Calculated properties

ordered In₀.₂Ga₀.₈P (space group No. 44) was studied in HSEsol, where its volume equals 20.9 Å³ per atom.